Simulation summary

compound; system; method; remark; indium-115 quadrupolar coupling C_Q [MHz]
amorphous In-Ga-O with In:Ga = 1:1; "In atom (bonded to 5 O and 1 H; to 6 O without the defect; 2.01 Å from the defect) at an O vacancy holding one H (charge -1; as H on metal; the missing O was bonded to 2 In and 2 Ga; nearest metals Ga at 1.9 Å, In at 2.1 Å, In at 2.2 Å, Ga at 2.3 Å and Ga at 3.6 Å)"; HSE06 on r2SCAN geometries; "such values missed their lab check, which had only other elements; a learned potential made the glass; metals trap two of the electrons, and in HSE06 such forms are almost never as stable as charge +1"; -200